{"compound": "TaMo7N8", "space_group": "#8", "system": "neutral V_Mo center (site 3 of 5), supercell size: 32 atoms", "method": "HSE06 hybrid DFT", "density of states within about 0.4 eV of the Fermi level [states/eV per atom]": 0.318}
{"compound": "TiW2NbO8", "space_group": "#25", "method": "TM", "density of states within about 0.4 eV of the Fermi level [states/eV per atom]": 0.445}